DFT results

Calculations on ScPtZn (I4mm) with PBEsol yield a N(E) within ~0.2 eV of EF of 0.369 states/eV per atom, a ⟨vF⟩ of 4.749 10⁵ m/s, a Hill-averaged shear modulus GH of 45.53 GPa, a Hill-averaged Young's modulus of 122.8 GPa, an elastic modulus C11 of 160.8 GPa and an elastic modulus C12 of 132.1 GPa. Calculations on Cd4SnS4Te (R3m) with HSE06 yield an average volume per atom of 22 A^3/atom. With r2SCAN+D3(BJ)-ATM, we obtain for wurtzite GaAs (biaxially strained by -1.5% in the (11-20) plane) a theoretical band-gap energy of 1.0 eV. In experiments on unstrained GaAs (phase not stated), the band gap is 1.4 eV (n+ layer, rounded value). With HSE06, we obtain for Sr6Ca2N4Se (R3m) (+1.6% biaxial strain in the (0001) plane) an a-axis length of 7.890 Å, a c-axis lattice parameter of 19.72 Å, a crystallographic density Dx of 3.470 g/cm3, a mean nearest-neighbour (NN) spacing of 2.585 Å, a minimum distance from Ca to its nearest neighbors of 2.500 Å and a d_max from Ca to its first coordination shell of 2.700 Å. Calculations on Ag2LiAsSe4 (I-4) with HSE06 yield an average volume per atom of 25 A^3/atom. Calculations on VWIrPt (Pmmm) with HSE12 yield a N(E) within ~0.2 eV of EF of 0.317 states/eV per atom and a ⟨vF⟩ of 8.226 10⁵ m/s. Calculations on D019 MoIr3 (biaxially strained by +2.4% in the (11-20) plane) with PBEsol yield a N(E) within ~0.2 eV of EF of 0.627 states/eV per atom, an elastic strain energy of 37.28 meV atom⁻¹ and a direction-averaged in-plane stress σip (positive for tension) of 16.90 GPa. Calculations on Zr3PtPd2Al3 (P-62m) with r2SCAN yield a N(E) within ~0.2 eV of EF of 0.647 states/eV per atom. With r2SCAN, we obtain for PbMg3TeSSe2 (Cm) a highest phonon frequency at q = 0 for the cell used in the calculation of 323.0 cm^-1. Calculations on Sc5InN6 (P-3m1) with PBEsol yield a bulk modulus B0 of 208 GPa. With PBEsol, we obtain for ordered TiGe0.25Si1.75 (P4mm) (at the lattice parameters of W4GeSi7) a theoretical band-gap energy of 0.0 eV. Calculations on NbNi3 (Pm-3m) with HSE06 yield a N(E) within ~0.2 eV of EF of 0.764 states/eV per atom, an electron spin polarization in an energy window around EF of 93.69 % and a highest spin moment of any atom of 0.469 Bohr magnetons.